Calculated properties

formula & system & method & remark & absolute IR intensity A per cell (E-field perpendicular to the surface) [km/mol] \\
\hline
hydroxylated (101) face of α-cristobalite SiO2 with 4.9 OH nm⁻² present as single silanols & band of the rock of CH3 bonded to C (the higher in wavenumber of 2 such; one mode per cell) at the reacting site after the step O-H* + Hf(MeCp)2Me(OMe) → O-Hf(MeCp)Me(OMe)* + MeCpH, 1.6 nm² cell & r²SCAN+rVV10 & not checked against measurements; the product may have lower forms & 1.4 \\